First-principles data

| formula | symmetry | system | method | ionization energy [eV] |
|---|---|---|---|---|
| Bi$_{4}$Ti$_{3}$O$_{12}$ (bismuth titanate) | I$\bar{4}$3d | (110) facet | r2SCAN meta-GGA | 6.74 |
| (111) CuLiO$_{2}$ surface | P2$_{1}$/c | - | r2SCAN+U+rVV10 | 5.61 |